## Mn-doped Σ11 (113)[1-10] symmetric tilt grain boundary in fcc Cu, substituting on the most compressed Cu site, one solute atom per 0.85 nm²
DFT-r2SCAN results
remark: this method missed its lab check
ΔE_seg (bulk Cu substitutional reference, negative = exothermic segregation): 0.02 eV

## Bi at the coincidence interface of Cu(111) with Ti-terminated TiN(111), one solute atom per 0.66 nm², matched at 4:3 surface cells, rotated by 30°, TiN strained by -2.4% and -2.4%
RPBE results
remark: not checked against measurements; an idealized interface, with no sites tried inside the TiN
minimum segregation energy over all sites, relative to a substitutional site in bulk Cu (negative if bound): -0.47 eV